[DFT (r2SCAN)] potassium praseodymium promethium oxide (K3Pr2PmO6) [C2/m, No. 12]: average electron effective mass = 0.71 m0
[r²SCAN+rVV10] rubidium strontium chloride (Rb4SrCl6) [R-3c, No. 167]: average electron effective mass = 0.45 m0
[DFT (r2SCAN)] cesium rubidium iridium hydride (CsRb2IrH6) [Fm-3m, No. 225]: average electron effective mass = 0.86 m0
[r²SCAN+rVV10] C10H15NO3 [P2_1, No. 4]: average electron effective mass = 4.60 m0
[r²SCAN+rVV10] C3H5N9O4 [P2_1/m, No. 11]: average electron effective mass = 22.00 m0
[r²SCAN+rVV10] C8H9NO5S [P-1, No. 2]: average electron effective mass = 2.80 m0
[DFT (r2SCAN)] rubidium tantalum hydride (Rb3TaH8) [C2/c, No. 15]: average electron effective mass = 1.00 m0
[DFT (r2SCAN)] silver magnesium rhodium chloride (AgMgRhCl6) [P-31c, No. 163]: average electron effective mass = 2.60 m0
[r²SCAN+rVV10] Cs3PCl7 [P4/mbm, No. 127]: average electron effective mass = 10.00 m0
[r²SCAN+rVV10] magnesium aluminum telluride (MgAl2Te4) [R-3m, No. 166]: average electron effective mass = 0.34 m0
[DFT (r2SCAN)] Hg3HfSe2F6 [P-3m1, No. 164]: average electron effective mass = 0.69 m0
[r²SCAN+U] thallium zinc chromium fluoride (Tl3Zn2CrF9) [C2/m, No. 12]: average electron effective mass = 0.93 m0
[r²SCAN+rVV10] Hg2(H4TeO6)(H6TeO6)·2H2O [P-1, No. 2]: average electron effective mass = 1.10 m0
[DFT (r2SCAN)] zirconium tin oxide (ZrSnO4) [C2/c, No. 15]: average electron effective mass = 0.76 m0
[r²SCAN+rVV10] C8H16N4O2 [P2_1/c, No. 14]: average electron effective mass = 1.00 m0
[DFT (r2SCAN)] LiAsF6·H2O [Imma, No. 74]: average electron effective mass = 1.00 m0
[DFT (r2SCAN)] hafnium zirconium platinum antimonide (HfZr2Pt4Sb4) [I-42m, No. 121]: average electron effective mass = 0.33 m0
[r²SCAN+U] HgMn(SeO4)2 [C2/m, No. 12]: average electron effective mass = 0.48 m0
[DFT (r2SCAN)] NaSm2IrO6 [P21/c]: average electron effective mass = 3.80 m0
[r²SCAN+U] CuCo(PO4)2 [P2_1/m, No. 11]: average electron effective mass = 1.10 m0
[DFT (r2SCAN)] Sr7SiN6 [Pbcn, No. 60]: average electron effective mass = 0.38 m0
[r²SCAN+rVV10] CeEuAgTe2Se [Cmcm, No. 63]: average electron effective mass = 1.50 m0
[r²SCAN+U+rVV10] double perovskite Cs2AgFeBr6: average electron effective mass = 1.00 m0
[DFT (r2SCAN)] AuP [Imma]: average electron effective mass = 0.23 m0